Computed values

Crystal & Space group & System & Theory & Remark & Result \\
\hline
Ti4FeCd & #123 & - & SevenNet-0 (machine-learned potential) & - & volume 16 Å³/atom \\
CaYGe2 & #38 & - & DFT (LDA) & - & computed band gap 0.0 eV \\
fluorite-type platinum dialuminide & #225 & +2.4% uniaxial deformation along [111], cell otherwise fixed & DFT-PBEsol & - & density of states within about 0.2 eV of the Fermi level 0.400 states/eV per atom; mean Fermi velocity 9.796 10⁵ m/s; energy relative to the unstrained cell 6.225 meV/atom; uniaxial stress, positive in tension 4.708 GPa \\
HfZrNiSi3 & #38 & - & DFT (LDA) & - & volume 16 Å³/atom \\
dicalcium stannate (Ca2SnO4) & #55 & pressurized to 6 GPa & DFT-PBEsol & - & static dielectric constant 11 \\
HfTi2Fe6Sn3 & #71 & - & PET-OMat-S (machine-learned potential) & - & shear modulus (Hill average) 103.5 GPa; Young's modulus (Hill average) 259.5 GPa; highest zone-centre vibration of the computed cell 277.7 cm⁻¹; energy of mixing from TiFe2Sn and HfFe2Sn in the Fm-3m structure 5.274 meV/atom; Poisson's ratio (Hill average) 0.254; longitudinal speed of sound in a polycrystal 5.768 km/s \\
LiHTe & Ama2 & - & DFT-HSE06 & without LO-TO splitting & highest zone-center phonon 2108 cm-1 \\
KBaLaWO6 & #216 & - & DFT-HSE06 & - & computed band gap 4.0 eV \\
TiIrRhIn & #119 & under biaxial strain of -0.5% in the (001) plane & DFT-r2SCAN & - & lowest optical phonon at the zone centre (negative if imaginary) 138.1 cm⁻¹ \\
Ni2AgAu & #10 & - & DFT-r2SCAN & - & computed band gap 0.0 eV \\
CuPbAsO4 & P-1 & - & DFT-r2SCAN & - & volume 15 Å³/atom \\
Sr2IrH5 & #107 & - & SOGGA & - & elastic constant C33 94.33 GPa; elastic constant C44 27.15 GPa; Poisson's ratio (Hill average) 0.238; longitudinal speed of sound in a polycrystal 3.865 km/s; transverse speed of sound in a polycrystal 2.266 km/s; elastic Debye temperature 314.9 K \\
Y2CoPtB & P4/mmm & +3% biaxial strain in the (110) plane, other dimensions held & DFT-r2SCAN & - & lowest optical phonon at the zone centre (negative if imaginary) -30.18 cm⁻¹ \\
CuAg & #129 & - & rev-vdW-DF2 & - & volume 14 Å³/atom \\
CoGa2Se4 & #121 & under biaxial strain of +0.75% in the (001) plane & PET-OMat-S+D3(BJ) (machine-learned potential) & - & volume 24 Å³/atom \\
ZrPtIn & P-62m & - & DFT-r2SCAN & - & volume 20 Å³/atom \\